At the r²SCAN+rVV10 level, Ce-alloyed polar Pca2₁ HfO$_2$ with Ce on 12.5% of cation sites (ε$_{xx}$ = ε$_{yy}$ = -2% referred to the polar phase's (001) plane, this phase's own lowest-energy orientation, one SQS realization, Hf$_{28}$Ce$_4$O$_{64}$) (remark: not checked against measurements) shows a shortest edge of the pseudocubic cell of 4.971 Å, a middle edge of the pseudocubic cell of 5.167 Å and a longest edge of the pseudocubic cell of 5.296 Å.

According to r²SCAN+rVV10, monoclinic (P21/c) Hf$_{0.5}$Zr$_{0.5}$O$_2$ with Sc on 3.12% of cation sites and H on 1.56% of anion sites (cell and ions relaxed to zero stress, single Zr$_{16}$Hf$_{15}$ScO$_{63}$H SQS cell) (remark: not checked against measurements) has a shortest edge of the pseudocubic cell of 5.112 Å, a middle edge of the pseudocubic cell of 5.201 Å and a longest edge of the pseudocubic cell of 5.279 Å.

According to LDA, HfO$_2$ (polar orthorhombic, No. 29) doped with Y and Nb on 6.25% and 6.25% of the cation sites respectively (ε$_{xx}$ = ε$_{yy}$ = 0% referred to the polar phase's (001) plane, this phase's own lowest-energy orientation, one SQS realization, Hf$_{28}$Y$_2$Nb$_2$O$_{64}$) (remark: not checked against measurements) has a shortest edge of the pseudocubic cell of 4.989 Å, a middle edge of the pseudocubic cell of 5.009 Å and a longest edge of the pseudocubic cell of 5.189 Å.

At the r2SCAN level, polar o-Hf$_{0.5}$Zr$_{0.5}$O$_2$ with 3.12% of the cations replaced by Sr and 1.56% of the O sites left vacant as compensation (ε$_{xx}$ = ε$_{yy}$ = -1% referred to the polar phase's (111) plane, this phase's own lowest-energy orientation, one SQS realization, Zr$_{16}$Hf$_{15}$SrO$_{63}$) (remark: not checked against measurements) shows a shortest edge of the pseudocubic cell of 5.041 Å, a middle edge of the pseudocubic cell of 5.086 Å and a longest edge of the pseudocubic cell of 5.252 Å.

According to HSE06, Sr:ZrO$_2$, tetragonal P42/nmc, 3.12% cation-site substitution with 1.56% compensating and 3.12% additional uncompensated O-site vacancies (cell and ions relaxed to zero stress, single Zr$_{31}$SrO$_{61}$ SQS cell) (remark: not checked against measurements; the tetragonal cell is distorted, and is tetragonal only on average) has a shortest edge of the pseudocubic cell of 5.098 Å, a middle edge of the pseudocubic cell of 5.108 Å and a longest edge of the pseudocubic cell of 5.189 Å.

At the r²SCAN+rVV10 level, P42/nmc tetragonal Hf$_{0.75}$Zr$_{0.25}$O$_2$, Mg on 3.12% of cation sites, compensating O vacancies on 1.56% of O sites (cell and ions relaxed to zero stress, single Hf$_{23}$Zr$_8$MgO$_{63}$ SQS cell) (remark: not checked against measurements) shows a shortest edge of the pseudocubic cell of 5.056 Å, a middle edge of the pseudocubic cell of 5.056 Å and a longest edge of the pseudocubic cell of 5.165 Å.

At the r2SCAN level, vacancy-compensated Lu-doped Hf$_{0.5}$Zr$_{0.5}$O$_2$ in the antipolar Pbca structure, 6.25% Lu on cation sites, 1.56% V_O on O sites (ε$_{xx}$ = ε$_{yy}$ = -2% referred to the polar phase's (001) plane, this phase's own lowest-energy orientation, one SQS realization, Hf$_{15}$Zr$_{15}$Lu$_2$O$_{63}$) (remark: not checked against measurements) shows a shortest edge of the pseudocubic cell of 4.960 Å, a middle edge of the pseudocubic cell of 5.166 Å and a longest edge of the pseudocubic cell of 5.268 Å.

At the PBEsol level, orthorhombic antipolar HfO$_2$ (space group No. 61, Pbca) containing aluminum on 9.38% and phosphorus on 9.38% of its cation sites (cell and ions relaxed to zero stress, single Hf$_{26}$Al$_3$P$_3$O$_{64}$ SQS cell) (remark: not checked against measurements) shows a shortest edge of the pseudocubic cell of 4.936 Å, a middle edge of the pseudocubic cell of 5.098 Å and a longest edge of the pseudocubic cell of 5.185 Å.

At the LDA level, polar o-Hf$_{0.5}$Zr$_{0.5}$O$_2$ with 12.5% of the cations replaced by Ga and 3.12% of the O sites left vacant as compensation (ε$_{xx}$ = ε$_{yy}$ = -2% referred to the polar phase's (001) plane, this phase's own lowest-energy orientation, one SQS realization, Hf$_{14}$Zr$_{14}$Ga$_4$O$_{62}$) (remark: not checked against measurements) shows a shortest edge of the pseudocubic cell of 4.875 Å, a middle edge of the pseudocubic cell of 5.088 Å and a longest edge of the pseudocubic cell of 5.214 Å.

According to PBEsol, vacancy-compensated Er-doped ZrO$_2$ in the antipolar Pbca structure, 6.25% Er on cation sites, 1.56% V_O on O sites (ε$_{xx}$ = ε$_{yy}$ = -2% referred to the polar phase's (111) plane, this phase's own lowest-energy orientation, one SQS realization, Zr$_{30}$Er$_2$O$_{63}$) (remark: not checked against measurements) has a shortest edge of the pseudocubic cell of 5.003 Å, a middle edge of the pseudocubic cell of 5.066 Å and a longest edge of the pseudocubic cell of 5.219 Å.